{"formula": "Sc₃AlN₂", "sg": "P6₃/mmc", "xc": "HSE06 (on a learned potential's structures, which DFT didn't relax again where its forces were small, with any size correction from that potential's own relaxations, and in HSE06's lattice)", "migration barrier for interstitial Cu along the easiest path, by HSE06 [eV]": 0.566}
{"formula": "Zr₄Zn₂O", "sg": "Fd-3m", "case": "(311) face", "xc": "r²SCAN", "surface energy [J/m2]": 1.9}
{"formula": "columbite MgNb₂O₆", "case": "(010) face", "xc": "r²SCAN+rVV10", "ionization energy [eV]": 7.8}
{"formula": "AuCu3-type ThSn₃", "xc": "r²SCAN+rVV10", "bulk modulus [GPa]": 78}
{"formula": "CaIrB", "sg": "Cmce", "case": "(100) face", "xc": "r²SCAN", "adsorption energy of O by r2SCAN [eV]": -0.85, "adsorption energy of C by r2SCAN [eV]": 2.58, "adsorption energy of C less that of O by r2SCAN [eV]": 3.429}
{"formula": "Ca3FeScSi3O12", "sg": "Ia-3", "xc": "r²SCAN+U (on a learned potential's structures, which DFT didn't relax again where its forces were small, with any size correction from that potential's own relaxations)", "migration barrier for interstitial Cu along the easiest path [eV]": 1.098}
{"formula": "PrSbO₄", "sg": "P2₁/c", "xc": "r²SCAN", "shear modulus [GPa]": 41, "Young's modulus [GPa]": 113}
{"formula": "Ba₂Pd₅Au₁₂", "sg": "R-3m", "case": "temperature: 900", "xc": "PET-MAD, by classical dynamics", "mean linear thermal expansion from 300 K to 900 K in dynamics under a universal potential [10⁻⁶/K]": 19.5}
{"formula": "GeSb₂Te₄", "sg": "R3m", "xc": "r²SCAN+rVV10", "shear modulus [GPa]": 22, "Young's modulus [GPa]": 53}
{"formula": "Er₆CoTe₂", "sg": "Amm2", "case": "(011) face, no spin", "xc": "PBEsol", "surface energy [J/m2]": 0.8}
{"formula": "Gd₃Au₂In₃", "sg": "P-62m", "xc": "r²SCAN+rVV10", "formation energy [eV/atom]": -0.7}
{"formula": "KPrTiO4", "sg": "P-421m", "xc": "the study of doping limits (r²SCAN, against HSE06's band edges)", "p-type doping limit above the valence-band top [eV]": 1.38}
{"formula": "ScInF₆", "sg": "R-3", "xc": "r²SCAN", "bulk modulus [GPa]": 13}
{"formula": "TlBa16Al31O64", "sg": "P1", "xc": "HSE06", "theoretical band gap with spin-orbit coupling [eV]": 4.68}
{"formula": "BaScO₃", "sg": "Pm-3m", "xc": "r²SCAN", "largest atomic moment [μB]": 0.34, "magnetisation [T]": 0.16, "lead of parallel spins over the best other order [meV per magnetic atom]": 24}
{"formula": "FeCo4Ni8", "sg": "I4/m", "xc": "r²SCAN", "theoretical band gap [eV]": 0.0}
{"formula": "Ba₂CdAs₂", "sg": "Cmc2₁", "case": "(130) face", "xc": "r²SCAN", "surface energy [J/m2]": 0.6}
{"formula": "Sr₈Cu₇MgF₃₂", "sg": "Immm", "xc": "r²SCAN+U", "theoretical band gap [eV]": 3.6}
{"formula": "LiNdO₂", "sg": "P2₁/c", "xc": "r²SCAN", "volume [Å³/atom]": 12}
{"formula": "NiSi₆₄", "sg": "R-3m", "case": "cobalt interstitial", "xc": "the study of a defect (r²SCAN, against HSE06's band edges)", "defect's formation energy in mid-gap, under the growth that favours it [eV]": 2.58, "interstitial's formation energy in mid-gap, from its element [eV]": 1.10}
{"formula": "CaLaAuSi₃", "sg": "Fmmm", "xc": "r²SCAN", "bulk modulus [GPa]": 87}
{"formula": "HgRh₂S₄", "sg": "Fd-3m", "xc": "HSE06", "theoretical least direct gap [eV]": 1.82, "theoretical band gap with spin-orbit coupling [eV]": 1.70}
{"formula": "Pd₅Be₄Zn", "sg": "P4/mmm", "xc": "r²SCAN", "mean energy of a set of vacancies [eV]": 0.95}
{"formula": "Sc3S4", "sg": "C2/m", "case": "(101) surface", "xc": "r²SCAN", "work function [eV]": 3.7}
{"formula": "Sr₃Pt₂Ga", "sg": "Cmcm", "case": "(021) face", "xc": "r²SCAN", "surface energy [J/m2]": 0.6}
{"formula": "Cd₂₄Be₅GeSe₃₀", "sg": "C2", "xc": "HSEsol", "theoretical band gap [eV]": 1.0}
{"formula": "InGaS3", "sg": "P61", "case": "(10-10) surface", "xc": "r²SCAN+rVV10", "remark": "about 0.3 eV more on a face of like energy", "semilocal electron affinity [eV]": 3.73, "semilocal ionisation energy [eV]": 6.35}
{"formula": "ScGeSi", "sg": "Cmcm", "case": "(111) face", "xc": "r²SCAN", "work function [eV]": 4.1}
{"formula": "Mn₂Al₂Ge", "sg": "C2/m", "case": "(11-2) face", "xc": "r²SCAN", "work function [eV]": 4.5}
{"formula": "Cu₂ZrSn", "sg": "Fm-3m", "case": "(110) face", "xc": "r²SCAN", "surface energy [J/m2]": 0.9}
{"formula": "Er₄Zr₃O₁₂", "sg": "P-1", "case": "selenium incorporated on the zirconium sublattice", "xc": "the study of a defect (r²SCAN, against HSE06's band edges)", "defect's formation energy in mid-gap, under the growth that favours it [eV]": 1.16}
{"formula": "InAsO3", "sg": "R3m", "xc": "DD-RSH-CAM with spin-orbit coupling", "theoretical band gap [eV]": 5.8}